First-principles data

Compound  Symmetry  Case  Theory  Remark  Overall energy of reaction per atom etched [eV]
Y2O3(111) (bixbyite, Ia-3, fluorinated surface, 3.1 F/nm²)  -  reaction Y* + 3 F* + 3 CH3OH(g) → Y vacancy + Y(OCH3)3(g) + 3 HF(g) at a top Y atom (originally bonded to 3 O and 3 F), 1.94 nm² surface cell  rev-vdW-DF2//r²SCAN+rVV10  r2SCAN+rVV10 missed its lab check on which materials etch  9.56
ScF3(100) at its fivefold site  -  reaction Sc* + 3 F* + 2 CH3SH(g) → Sc vacancy + ScF(SCH3)2(g) + 2 HF(g) at a top Sc atom (originally bonded to 5 F), 1.62 nm² cell  RPBE//r²SCAN+rVV10  r2SCAN+rVV10 missed its lab check on which materials etch; includes a rearrangement of the surface; the vacancy's form may be peculiar to r2SCAN+rVV10  6.55
bulk LaCl3 crystal  P63/m  etch reaction LaCl3(s) + 3 CH3OH(g) → La(OCH3)3(g) + 3 HCl(g)  ωB97M-V//r²SCAN+rVV10  only r2SCAN+rVV10 has a lab check's verdict  5.62
beta-ZrF4 (-111)  -  reaction Zr* + 4 F* + 4 SiH4(g) → Zr vacancy + ZrH4(g) + 4 SiH3F(g) at a top Zr atom (originally bonded to 6 F), 1.80 nm² surface cell  rev-vdW-DF2//r²SCAN+rVV10  r2SCAN+rVV10 missed its lab check on which materials etch  7.18
α-AlF3(01-12) at its sixfold-coordinated site  -  reaction Al* + 3 F* + Htfac(g) → Al vacancy + AlF2(tfac)(g) + HF(g) (tfac = trifluoroacetylacetonate) at a top Al atom (originally bonded to 6 F), 1.92 nm² surface cell  HSE06-D3(BJ)//r²SCAN+rVV10  r2SCAN+rVV10 missed its lab check on which materials etch  4.27
bulk CdF2 crystal  Fm-3m  etch reaction CdF2(s) + 2 HNMe2(g) → Cd(NMe2)2(g) + 2 HF(g)  r²SCAN+rVV10  -  4.64
GaF3(01-12) surface with one added formula unit of GaF3  -  reaction Ga* + 3 F* + 3 SiI4(g) → GaI3(g) + 3 SiFI3(g) at the added Ga atom (originally bonded to 6 F), 2.01 nm² surface cell  RPBE//r²SCAN+rVV10  r2SCAN+rVV10 missed its lab check on which materials etch  -2.19
fluorinated m-ZrO2(-111), F areal density 18.0 × 10¹⁴ cm⁻²  -  reaction Zr* + 4 F* + 4 HBr(g) → Zr vacancy + ZrBr4(g) + 4 HF(g) at a top Zr atom (originally bonded to 6 F; already out on the surface, 6.4 Å from its lattice site), rebuilt surface, 1.33 nm² simulation cell  ωB97M-V//r²SCAN+rVV10  r2SCAN+rVV10 missed its lab check on which materials etch; the surface has many rebuilt forms, and lower ones may exist; the surface is metastable, as it has a lower form  3.38